Simulation summary

optB88-vdW//rev-vdW-DF2 predicts that the reaction Ir(C2H4)2(acac)* → Ir(C2H4)(acac)* + C2H4* on Ir(111) precovered with 23.0 B per nm² (1.61 nm² cell, acac: acetylacetonate) (remark: the same calculation in rev-vdW-DF2 missed its lab check on clean surfaces' barriers; the layer has a lower arrangement that the search missed; the search may have missed a lower arrangement of the layer; DFT didn't follow the whole path; the clean surface's value is doubtful; it binds differently on the clean surface) has an energy of the transition state less that on the clean surface, both relative to the gas of 0.17 eV. RPBE//rev-vdW-DF2 predicts that the reaction Ru(acac)2(CO)$_{2}$* → Ru(CH$_{3}$C(O)CHC(CH$_{2}$)O)(acac)(CO)$_{2}$* + H* on Ru(0001) precovered with 5.7 NH per nm² (1.59 nm² cell, acac: acetylacetonate) has an energy of the transition state less that on the clean surface, both relative to the gas of 0.90 eV. rev-vdW-DF2 gives CH$_{3}$OH(ads) → CH$_{2}$OH(ads) + H(ads) on Mo(110) at a C$_{6}$H$_{6}$ precoverage of 1.7 nm⁻² (simulation cell of 1.75 nm² in the surface plane) (remark: this method missed its lab check on clean surfaces' barriers; the clean surface's cell may differ in width) an energy of the transition state less that on the clean surface, both relative to the gas of 0.05 eV.